Calculated properties

| Crystal | Case | Functional | Remark | Average Hg–O bond distance for coordinated carboxy groups [Å] | d_avg(Hg–OH₂) [Å] | Count of donated hydrogen bonds to outer-sphere water | Number of hydrogen bonds accepted from outer-sphere water molecules |
|---|---|---|---|---|---|---|---|
| [Hg(C2H3O2)(H2O)3]⁺ dissolved in water | tetrahedral, singlet, ligand bound by 1 carboxyl O; ligand, in any protonation state: acetate | B3LYP-D4/C-PCM with 12 explicit outer waters | a structure keeps a stray imaginary mode | 2.171 | 2.334 | 6 | 4 |